DFT results

B1 Ga3 P3 Sb1 (Amm2) was studied in PBEsol, where its bulk modulus equals 86 GPa.
Within PBEsol, Cu1 Mg1 Ti1 Zn1 (F4̄3m) is found to have a bulk modulus of 103 GPa.
O3 Ti1 (R3̄c) (lattice parameters set to IrO₃ values) was studied in HSE06, where its calculated band gap equals 0.0 eV.
ordered Zn₀.₇₅Cd₀.₂₅S (P6₃mc) was studied in HSE06 (remark: doubtful: it includes the strain energy of another functional's geometry), where its energy of mixing from CdS and ZnS in the P63mc structure equals 9.693 meV/atom.
Within PBEsol, Li1 Mo1 Na1 Se4 (I4̄) is found to have a lowest optical phonon at the zone centre (negative if imaginary) of -27.12 cm⁻¹, a mean electronic relative permittivity of 4.932 and a long-wavelength refractive index (mean over directions) of 2.221.
Within SevenNet-0 (machine-learned potential), Ca1 La7 Zn2 (Amm2) is found to have a shear modulus (Hill average) of 5.39 GPa, a Young's modulus (Hill average) of 15.14 GPa, a highest zone-centre vibration of the computed cell of 101.8 cm⁻¹, an energy of mixing from Ca4Zn and La4Zn in the I4/mmm structure of 22.75 meV/atom, a Poisson's ratio (Hill average) of 0.405 and a longitudinal speed of sound in a polycrystal of 2.429 km/s.
B2 Ga2 In1 Sb5 (R3m) was studied in BEEF-vdW, where its energy of formation equals 0.3 eV/atom.
Within PBEsol, I1 Nb1 O6 Tl2 (R3m) is found to have a static permittivity of 23.
Within HSE06, Ba3Sr3P3ICl2 (Cm) (-2.4% biaxial strain in the (001) plane) is found to have a calculated band gap of 2.0 eV.
In2 O1 Sc4 (I4/mmm) was studied in HSE06, where its calculated band gap equals 0.0 eV.
Within r2SCAN, SrSn4S5 (Immm) is found to have a highest zone-centre vibration of the computed cell of 243.9 cm⁻¹.
Within r2SCAN, O6 Pb1 Pt1 Sb1 (P312) is found to have an energy of formation of -1.1 eV/atom.